Crystal, Case, Theory, Remark, QCC C_Q for In-115 [MHz]
low-density amorphous structure of InGaZnO₄ at 5.24 grams per cubic centimetre, "In atom (bonded to 5 O; 3.09 Å from the defect) at interstitial H (charge -1; as a hydroxyl; nearest metals In at 2.5 Å, In at 2.7 Å, Zn at 2.8 Å, In at 2.8 Å and In at 3.1 Å)", LAK on r2SCAN geometries, "such values missed their lab check, which had only other elements; a learned potential made the glass; metals trap two of the electrons, and in HSE06 such forms are almost never as stable as charge +1; includes a lasting rearrangement of the glass", 210